First-principles data

compound & space group & theory & result \\
\hline
hexagonal zirconium gallium tin carbide Zr₄GaSnC₂ & #187 & r2SCAN meta-GGA & V/N 17.5 Å3/atom \\
trigonal strontium arsenide Sr₃As₂ & #164 & PET-OMAD-S (machine-learned potential) & incompressibility 33 GPa \\